## (001) Pt8Te surface in I4/mmm, #139, film thickness 7.9 Å
DFT-PBEsol results
electronic DOS in a window of about ±0.2 eV centered on the Fermi energy: 1.173 states/eV per atom

## (100) Ba4PI5 surface in C2/m, #12, film thickness 10.1 Å
HSE12s results
CBM depth below vacuum: 2.64 eV

## (010) CoPS surface in P2_1/c, #14, film thickness 10.7 Å
DFT-r2SCAN results
calculated VBM–CBM gap: 0.31 eV
expt.: bulk CoPS (pyrite-type derivative, tetragonal): band gap 0.4 eV (298 K)

## BaTaNb3O6 in I4/mmm, #139
vdW-DF-C09 results
calculated VBM–CBM gap: 0.00 eV

## Ba2Ti13O22 in Cmce, S substituting for O (site 5 of 7), 1 in 44
SevenNet-l3i5 (machine-learned potential) results
ΔE_sub: 4.15 eV

## YZnSn2, slab cut parallel to the (100) plane, thickness ≈ 9 Å
SG4 results
electronic DOS in a window of about ±0.2 eV centered on the Fermi energy: 0.524 states/eV per atom

## (11-20) BaMgAu2Al2 surface in P-3m1, #164, film thickness 4.5 Å
DFT-PBEsol results
E_surf: 0.92 J/m^2

## Rb2Cu2TiS4 in P4_2/mcm, #132, vanadium substitutional on titanium, 1 in every 4 substituted
DFT-PBEsol results
net spin magnetic moment per cell: 1 μB
largest local spin magnetic moment μ_spin: 0.817 μB

## PtPd2Cu in Cmcm, #63
r2SCAN+D3(BJ) results
E_form: -0.06 eV per atom

## L10 TiAl, Cr_Al, 1 in every 16 substituted
DFT-PBEsol results
ΔE_sub: 1.06 eV

## baryte (BaSO4), (001) facet, film thickness 10.7 Å
DFT-r2SCAN results
E_surf: 0.41 J/m^2

## SrCaAu2In2 in C2/m, #12
MS1 results
calculated VBM–CBM gap: 0.00 eV

## CaPd2GeSi in I4mm, #107, Sn_Si, 1 in every 5 substituted
PET-OMAD-S (machine-learned potential) results
ΔE_sub: 0.56 eV

## La6Ag2Zn in P-3m1, #164
DFT-PBEsol results
incompressibility: 43 GPa

## CsBiSTe in R3m, (11-20) surface, 13.0 Å film
DFT-HSE06 results
calculated E_g^dir: 2.341 eV

## In8PAs7 in Cm, Pb substituting for In (site 5 of 8), 1 in 16
DFT-r2SCAN results
unit-cell edge length a: 29.27 Å
b: 4.318 Å
length of lattice vector c: 7.458 Å
mean dopant-site bond length (CN = 4): 2.782 Å
ΔV/V (per-atom volumes): 1.342 %